Compound	Space group	Case	Functional	Remark	Result
reaction Ru(acac)2(CO)2* → Ru(CH3C(O)CC(CH3)O)(acac)(CO)2* + H* on Al-terminated RuAl(100) precovered with 1.9 CH3CH(CH2)CH3 per nm²	-	1.61 nm² cell, acac: acetylacetonate	harmonic transition-state theory on optB88-vdW//rev-vdW-DF2	the same calculation in rev-vdW-DF2 missed its lab check on clean surfaces' barriers; may be too fast, as any rise to the separated fragments isn't counted	log10 of the forward rate coefficient in s⁻¹ at 200 °C 0.6; log10 of the forward rate coefficient in s⁻¹ at 300 °C 2.7; log10 of the forward rate coefficient in s⁻¹ at 400 °C 4.2
HfC	Fm-3m	F trapped at a vacancy of C, F next to 6 Hf	r2SCAN+rVV10 on rescaled r2SCAN geometries	not checked against measurements	ZPE-uncorrected E_bind(F_i–vacancy) with attraction taken as positive 5.07 eV; F–vacancy binding energy (relative to interstitial F, positive for attraction, with r2SCAN ZPE correction) 5.07 eV
a free-standing (001) film of 6 cation layers cut from monoclinic (P21/c) ZrO2	-	2×1 cell, bare, doped with 1 Hf for Zr per 54 Å² cell, dopants in the middle layers	r2SCAN+rVV10	not checked against measurements	average effective coordination number (ECN) of hafnium atoms 6.8; average Hf bond length 2.137 Å; mean QTAIM charge of Hf 2.66 e; mean Δ(bond vector) far from dopants 0.00 Å
CH3 adsorbed on Mo(110) precovered with 2.9 (CH3)3CN per nm²	-	1.75 nm² cell	RPBE//rev-vdW-DF2	the same calculation in rev-vdW-DF2 missed its lab check on clean surfaces	adsorption energy, with more negative values meaning stronger binding -1.69 eV
reaction Ni(EtCp)2(g) + 3/2 AlI3(g) → NiAl(s) + 1/2 AlI(g) + 7 C2H2(g) + 4 HI(g)	-	-	ωB97M(2) with measured sublimation enthalpies and rev-vdW-DF2's formation energy of the solid	the same calculation in ωB97M-V missed its lab check	ΔH_rxn(298 K) 18.91 eV
α-cristobalite SiO2(101) with 4.9 single silanols per nm²	-	reaction Si-O-H* + GaMe3 → Si-O-GaMe2* + CH4 (next cycle's ligand exchange; following O-H* + SiCl4 → O-SiCl3* + HCl and then O-SiCl3* + H2O → O-SiCl2(OH)* + HCl and then O-SiCl2(OH)* + H2O → O-SiCl(OH)2* + HCl and then O-SiCl(OH)2* + H2O → O-Si(OH)3* + HCl; the grafted Si is bonded to one O of the surface), 1.63 nm² cell	transition-state theory on rev-vdW-DF2//r2SCAN+rVV10	r2SCAN+rVV10 missed its lab check on barriers	log10 k for the surface reaction of the adsorbed reactant (k in s⁻¹, 300 °C) 7.7; log10 k for the surface reaction of the adsorbed reactant (k in s⁻¹, 400 °C) 8.5
Zr	P63/mmc, #194	migration of the Ir interstitial	PBEsol on r2SCAN geometries	not checked against measurements; a lower path may be missing; activation energies built on it missed their lab check	activation energy for migration in three dimensions 0.33 eV
isolated slab with 6 metal-atom layers built from bulk P21/c HfO2 in the (001) orientation	-	p(2×1), clean surfaces, 1 substitutional La at Hf sites with 1 F at O sites per 53 Å² cell, dopants in the second cation layer from the surface	r2SCAN+rVV10	not checked against measurements; includes a lasting rearrangement of the host; the k-mesh can miss a band edge	IE (dopant-side face) 7.49 eV; far-side ionization potential (IP) 7.25 eV; electron affinity of the surface near the dopants 3.46 eV; E_EA at the face opposite the dopant side 3.22 eV; theoretical E_g (counting any surface states) 4.03 eV
pristine (001) facet of C54-type TiSi2	-	N atom (bonded to 2 C and Ta) of intact adsorbed Ta(NtBu)(NEt2)3, 0.64 nm⁻² coverage	r2SCAN on r2SCAN+rVV10 geometries	the thin slab distorts; the surface is metastable, as it has a lower form; partly dissociated, with a bond stretched by over 18%; at best metastable, as a reacted form is lower; a bond of the surface opens	ground-state partial charge on N from Bader analysis -1.20 e
gallium zinc oxide (amorphous, 1 Ga per 1 Zn)	-	O atom (bonded to 2 Ga and 1 Zn; 3.22 Å from the defect) at an O vacancy holding two H (charge 0; as two H on metals; the missing O was bonded to 2 Ga and 1 Zn; nearest metals Ga at 1.8 Å, Zn at 2.0 Å, Zn at 3.0 Å, Zn at 3.1 Å and Ga at 3.2 Å)	HSE06 on r2SCAN geometries	such values missed their lab check; a learned potential made the glass; includes a lasting rearrangement of the glass	¹⁷O quadrupolar coupling constant C_Q 4.89 MHz
the aqueous cleavage of the Si-H bond of SiH2(NH2)-H (a cluster model of hydrogen-rich nitride or polysilazane) by HF2⁻	-	3 further explicit waters, etchant at 1 mol/L, associative path	LC-ωPBE-D3(BJ)/SMD//B3LYP-D4	this method missed its lab check; the change with temperature is unreliable; probably overstates the barrier, as another protonated group would leave first	log10(k_Eyring/s⁻¹) per bond at 80 °C with 1 mol/L etchant 1.8
amorphous phase of In-Ga-Zn-O with 3:2:1 cation stoichiometry	-	Ga atom (bonded to 4 O; 3.36 Å from the defect) at an O vacancy holding two H (charge +2; as one H on metal and a hydroxyl; the missing O was bonded to 2 In, 1 Ga and 1 Zn; nearest metals Zn at 1.8 Å, Ga at 1.9 Å, In at 2.8 Å, In at 2.8 Å and In at 3.2 Å)	r²SCAN	such values missed their lab check; a learned potential made the glass; the sign means little, as η is near 1	⁷¹Ga quadrupolar coupling constant C_Q -18.5 MHz; quadrupole asymmetry parameter η 0.97
near-interface Si vacancy in HfO2/Si(001)	-	HfO2/Si(001) interface 1 at the upper face of the Si, 1.7 Å deep in Si, site with Si coordination number 4	HSE06	one site in one model; the defect moves or rebonds away from this site; includes a wider rearrangement of the stack; the carrier is trapped on other atoms nearby; not converged with the cell's size; this method missed its lab check	effective correlation energy U_eff at charge state -1 -0.36 eV
a-SiO2 of ordinary density, built by bond switching, containing one interstitial Ir atom	-	charge state 0, averaged over cells	PBEsol on r2SCAN geometries	not checked against measurements; the glass is a bond-switching model	effective migration barrier over 10 Å, measured from the lowest site 2.16 eV
single Ge adatom on uncoated InAs(110)	-	-	transition-state theory on HSE06//r2SCAN+rVV10 with r2SCAN+rVV10's prefactor	the same calculation in r2SCAN+rVV10 missed its lab check on barriers	adatom hop rate per path along the easy diffusion direction at 25 °C 28000 s⁻¹; adatom hop rate per path along the easy diffusion direction at 100 °C 1.3e+06 s⁻¹; adatom hop rate per path along the easy diffusion direction at 250 °C 1.1e+08 s⁻¹; adatom hop rate per path along the easy diffusion direction at 400 °C 1.2e+09 s⁻¹
ZrO2(-111) (monoclinic, hydroxylated, bridging OH at 4.5 nm⁻²)	-	surface O atom (bonded to H and Zr, and to Zr of the adsorbate; 0.3 Å above the adsorbate-free surface's top heavy atom) beside intact adsorbed Zr(NEtMe)4, 0.75 nm⁻² coverage	r2SCAN ΔSCF on r2SCAN+rVV10 geometries	its lab check passed, but had no case like this; a bond of the surface opens	O 1s BE (vs. E_vac of the adsorbate-free surface, one-point calibration to experiment) 536.30 eV; O 1s core-level shift with respect to the substrate line 1.64 eV; initial-state contribution to the O 1s core-level shift relative to the substrate peak 0.77 eV; final-state (screening) contribution to the O 1s binding energy shift from the substrate line 0.87 eV